Calculated properties

Within hybrid DFT (HSE06), a neutral missing Br atom in La5Sb3Br (space group P63/mcm) (36-site supercell) is found to have a density of states within about 0.4 eV of the Fermi energy of 0.644 states/eV per atom.